Computed values

## Ni$_2$Pd$_3$Au [P4/mmm]
r2SCAN results
nickel electric field gradient (V$_{zz}$): 5.09 ×10²¹ V/m²
EFG asymmetry (Ni): 0.00
Ni NQCC (absolute value): 19.9 MHz
max. NQR freq. (Ni): 9.97 MHz

## Mg$_9$GaSn$_2$ [P4/mmm]
r2SCAN results
real permittivity ε′ at 633 nm: -24
imaginary permittivity ε″ at 633 nm: 42

## Rb2Sc2HfTe6 [C2/m]
HSE06 results
computed minimum vertical gap between the valence and conduction bands: 1.83 eV
computed E$_g$^SOC: 0.82 eV
computed E$_g$^dir (with SOC): 1.41 eV

## NiAuSb [F-43m]
r2SCAN results
volume per atom: 18.3 Å3/atom

## BaCrF$_6$ [C2/m]
r2SCAN+U results
D$_{calc}$: 4.53 g/cm3

## monoclinic ULa2Tl3Te6 [C2/m]
r2SCAN+rVV10 results
VB1–VB2 splitting in the spin channel of the VBM: 0.00 eV

## CaYbInS$_4$ [Pnma]
r2SCAN+rVV10 results
m$_e$*: 11.00 m_0

## LaRhN$_3$ [Cmmm]
r2SCAN results
bulk modulus: 115 GPa

## Ca3Zn8Ga [R3m]
r2SCAN results
ρλ along the worst axis: 19.3 ×10⁻¹⁶ Ω m²

## V$_2$AuAl [P4/mmm]
r2SCAN results
ρλ along the worst axis: 27.4 ×10⁻¹⁶ Ω m²

## Sc$_5$Pt$_6$Sn [Immm]
r2SCAN results
interband contribution to ε$_2$ at 0.5 eV: 90
interband contribution to ε$_2$ at 0.75 eV: 67
interband contribution to ε$_2$ at 1 eV: 45
interband contribution to ε$_2$ at 1.25 eV: 25
interband contribution to ε$_2$ at 1.5 eV: 15
interband contribution to ε$_2$ at 2 eV: 9.5

## Ta3C [R-3m]
r2SCAN results
carbon electric field gradient (V$_{zz}$): -0.07 ×10²¹ V/m²
EFG asymmetry (C): 0.00

## La8FeGa2 [C2/m]
r2SCAN results
volume per atom: 30.2 Å3/atom

## NaCuHfS3 [P21/m]
r2SCAN results
energy separation between the two highest valence bands: 0.43 eV

## KFePdF$_6$ [P312]
r2SCAN+U results
effective density of states in the valence band at 300 K: 1.1e+21 cm⁻³
VB1–VB2 splitting in the spin channel of the VBM: 0.00 eV
splitting between the highest spin-up and highest spin-down valence states: 0.31 eV

## KYbPS4 [Pnma]
r2SCAN+rVV10 results
E above hull: 11 meV atom⁻¹
cohesive energy: 4.03 eV atom⁻¹
D$_{calc}$: 3.67 g/cm3
formation energy with SOC: -1.301 eV atom⁻¹